tetragonal PtNi₄ (#87), uniaxial strain ε = -3% along [110] | MEAM (force field) (remark: without LO-TO splitting) | highest zone-center phonon 271 cm-1
tetragonal Li₂CdI₄ (#111), (001) biaxial strain, ε = -1.2% | PBEsol (remark: without LO-TO splitting) | highest zone-center phonon 319 cm-1
orthorhombic Mg₂Zn₃Se₄Te (#44), pressure: 8 GPa | PBEsol (remark: without LO-TO splitting) | highest zone-center phonon 373 cm-1
triclinic In₂AlGaB₂N₆ (#1) | r²SCAN (remark: without LO-TO splitting) | highest zone-center phonon 1285 cm-1
trigonal Pt₃SSe₃Te₂ (#156) | rVV10 (remark: without LO-TO splitting) | highest zone-center phonon 273 cm-1
BaSrMgB2S6 (Cm), +2% biaxial strain in the (100) plane | PBEsol (remark: without LO-TO splitting) | highest zone-center phonon 850 cm-1
orthorhombic Cs₂SnBrCl₃I₂ (#42), (100) biaxial strain, ε = +1% | r²SCAN (remark: without LO-TO splitting) | highest zone-center phonon 276 cm-1
rhombohedral aluminum monoxycarbide (#166), (10-10) biaxial strain, ε = +1.5% | PBEsol (remark: without LO-TO splitting) | highest zone-center phonon 734 cm-1